DFT results

crystal, symmetry, case, method, remark, energy of formation [eV]
cubic Ti3In, "Pm-3n, cubic", "neutral Ti vacancy, In-rich limit, 32-atom supercell", DFT (r2SCAN), -, 1.80
tetragonal La2CoCuC, "P4/mmm, tetragonal", "neutral Co interstitial, 30-site supercell, all Δμ = 0 relative to the elemental phases", hybrid DFT (HSE06), doubtful: it includes the strain energy of another functional's geometry, 1.82
Ta2W3MoN6, Cm, "neutral W-on-Ta antisite (site 2 of 2), 36-atom cell, from the pure elements", DFT (r2SCAN), -, 2.17
NbW6Mo5, Immm, "neutral Mo vacancy (site 1 of 3), 24-atom cell, from the pure elements", hybrid DFT (HSE06), doubtful: it includes the strain energy of another functional's geometry, 4.69
triclinic ZrTi4VN6, "P1, triclinic", "neutral Ti vacancy (site 3 of 4), 36-site supercell, all Δμ = 0 relative to the elemental phases", SevenNet-l3i5 (machine-learned potential), -, 3.27
trigonal Pt5NiAl9, "P3m1, trigonal", "neutral Al vacancy (site 8 of 9), 45-site supercell, all Δμ = 0 relative to the elemental phases", r²SCAN+rVV10, -, 3.05
rhombohedral CsCdN3O6, "R3, rhombohedral", "neutral N interstitial, 33-site supercell, all Δμ = 0 relative to the elemental phases", SCAN+rVV10, doubtful: it includes the strain energy of another functional's geometry, 2.18
trigonal HfZr3N2, "P-3m1, trigonal", "neutral N vacancy (next to 2 Hf and 4 Zr), 36-site supercell, all Δμ = 0 relative to the elemental phases", r²SCAN+SOC, doubtful: it includes the strain energy of another functional's geometry, 4.13
trigonal Y3AsTe2, "P-3m1, trigonal", "neutral Te vacancy, 54-site supercell, all Δμ = 0 relative to the elemental phases", r²SCAN+SOC, doubtful: it includes the strain energy of another functional's geometry, 3.72
cubic YAgCuIn, "F-43m, cubic", "neutral Cu-on-Y antisite defect, 32-site supercell, all Δμ = 0 relative to the elemental phases", DFT-PBEsol, -, 2.27
orthorhombic Ga8AsSb7, "Amm2, orthorhombic", "neutral As-on-Sb antisite defect (site 1 of 4), 32-site supercell, all Δμ = 0 relative to the elemental phases", hybrid DFT (HSE06), doubtful: it includes the strain energy of another functional's geometry, -0.24
Mg2PbF6, P-31m, "neutral Mg vacancy, 27-atom cell, from the pure elements", DFT-PBEsol, -, 10.18
monoclinic Pd3Au2Al, "C2/m, monoclinic", "neutral Au vacancy (site 3 of 3), 36-site supercell, all Δμ = 0 relative to the elemental phases", hybrid DFT (HSE06), doubtful: it includes the strain energy of another functional's geometry, 1.23
tetragonal YCo4Ga8, "I4/mmm, tetragonal", "neutral Ga vacancy (14-fold site), 26-site supercell, all Δμ = 0 relative to the elemental phases", DFT-PBEsol, -, 1.23
tetragonal Ir3Pt, "I4/mmm, tetragonal", "neutral C at an interstitial site, Pt-rich limit, 32-atom supercell", rev-vdW-DF2, doubtful: it includes the strain energy of another functional's geometry, 2.34
trigonal GaAl2N2P, "P3m1, trigonal", "neutral N vacancy (next to 1 Al and 3 Ga), 24-site supercell, all Δμ = 0 relative to the elemental phases", PET-OMAD-S (machine-learned potential), -, 2.99
La4BiAs2Te, P2/m, "neutral Bi-on-Te antisite, 32-atom cell, from the pure elements", DFT-PBEsol, -, 1.41
rhombohedral La3Pt2, "R-3, rhombohedral", "neutral La vacancy (5-fold site), La-rich limit, 30-atom supercell", MACE-MPA-0 (machine-learned potential), doubtful: a label or description may not fit the structure that was computed, 0.69
triclinic Ca3Au8Sn3, "P-1, triclinic", "neutral Ca vacancy (next to 11 Au and 5 Sn), 28-site supercell, all Δμ = 0 relative to the elemental phases", DFT (r2SCAN), -, 3.19
orthorhombic Cd3ZnSTe3, "Amm2, orthorhombic", "neutral Zn-on-Cd antisite defect (next to 1 S and 3 Te), 32-site supercell, all Δμ = 0 relative to the elemental phases", r²SCAN+SOC, doubtful: it includes the strain energy of another functional's geometry, 0.06
VNi6Si, P4/mmm, "neutral V vacancy, 32-atom cell, from the pure elements", PET-OMat-S (machine-learned potential), -, 1.89
tetragonal Sr3CaAg4, "P4/mmm, tetragonal", "neutral Sr vacancy (site 1 of 3), 32-site supercell, all Δμ = 0 relative to the elemental phases", SCAN+rVV10, doubtful: it includes the strain energy of another functional's geometry, 1.61
trigonal Ta6CN2, "P-3m1, trigonal", "neutral C-on-N antisite defect, 36-site supercell, all Δμ = 0 relative to the elemental phases", MACE-MPA-0 (machine-learned potential), -, 0.75
tetragonal Cu2ZnSnS4, "P-42c, tetragonal", "neutral Sn vacancy, 32-site supercell, all Δμ = 0 relative to the elemental phases", DFT-PBEsol, -, 3.22
orthorhombic Zr2CuP, "Amm2, orthorhombic", "neutral Zr vacancy (next to 4 Cu and 3 P), 28-site supercell, all Δμ = 0 relative to the elemental phases", DFT (r2SCAN), -, 3.54
tetragonal BaIn2Te4, "P4/nbm, tetragonal", "neutral In vacancy (site 1 of 2), 28-site supercell, all Δμ = 0 relative to the elemental phases", MACE-MPA-0+D3(BJ) (machine-learned potential), -, 2.46
cubic Ba2CuPoO6, "Fm-3m, cubic", "neutral Po vacancy, 40-site supercell, all Δμ = 0 relative to the elemental phases", MS-B86bl, doubtful: it includes the strain energy of another functional's geometry, 6.67
rhombohedral InGa5AlAs7, "R3m, rhombohedral", "neutral As vacancy (site 5 of 7), 42-site supercell, all Δμ = 0 relative to the elemental phases", hybrid DFT (HSE06), doubtful: it includes the strain energy of another functional's geometry, 2.36
Mo2SSe2Te, P3m1, "neutral S vacancy, 24-atom cell, from the pure elements", hybrid DFT (HSE06), doubtful: it includes the strain energy of another functional's geometry, 3.51
rhombohedral GaAl6PAs6, "R3m, rhombohedral", "neutral P interstitial, 42-site supercell, all Δμ = 0 relative to the elemental phases", MS1, doubtful: it includes the strain energy of another functional's geometry, 2.96
Zr2PbC, P63/mmc, "neutral Zr-on-Pb antisite, 32-atom cell, from the pure elements", DFT (r2SCAN), doubtful, 1.43
cubic Ca6InO8, "Fm-3m, cubic", "neutral Kr at an interstitial site, 30-site supercell, all Δμ = 0 relative to the elemental phases", DFT-PBEsol, -, 1.57